Simulation summary

[PBE] trigonal Te (space group P3121), (0001) surface plane, t_film = 10.0 Å: surface energy = 0.33 J/m2
[PBE] CoNiGeSi (space group Pmc21), (010) surface plane, t_film = 17.7 Å: work function = 4.31 eV
[MACE-MPA-0 (machine-learned potential)] ZnSnN2 (space group P-6m2), (11-20) surface plane, t_film = 7.3 Å: surface energy = 1.01 J/m2
[PBE] C15 HfW2, vanadium atom occupying a W lattice site, 1 of 16 replaced: density of states within about 0.4 eV of the Fermi level = 0.498 states/eV per atom
[PBEsol] AuAg (space group R-3m), (11-20) surface plane, t_film = 8.6 Å: density of states within about 0.2 eV of the Fermi level = 0.345 states/eV per atom
[LDA] MoReSe4 (space group Cm), ultrathin sheet, layer count 2: density of states within about 0.2 eV of the Fermi level = 0.430 states/eV per atom
[PBE+D3(BJ)] HfZrSe2Te2 (space group P2/m), neutral V_Zr defect, 24-atom supercell, elemental reference states: formation energy = 5.00 eV
[PBE+D3(BJ)] CuAu-ordered InGaSb2 (space group P-4m2), neutral Ga_Sb defect, 32-atom supercell, elemental reference states (remark: doubtful: it includes the strain energy of another functional's geometry): formation energy = 1.23 eV
[PBE] MgIn, (110)-oriented slab, slab thickness ca. 9 Å, Miller indices {100} in the underlying cubic lattice, Cd substitution at the outermost In positions: density of states within about 0.2 eV of the Fermi level = 0.491 states/eV per atom
[PBE] Hf2Nb3 (space group Fmmm): formation energy = 0.10 eV/atom
[PBEsol] Rh3Si2, (0001) film, about 10 Å thick, with Pt for the outermost Rh: mean distance to the nearest neighbour = 2.380 Å, height between the outermost atoms = 8.068 Å, distance from a replaced site to the nearest atom of the rest of the film = 2.343 Å
[LDA] Mg3ZnSe3Te (space group P1): energy of mixing from Zn4Se3Te and Mg4Se3Te in the Cm structure = 0.456 meV/atom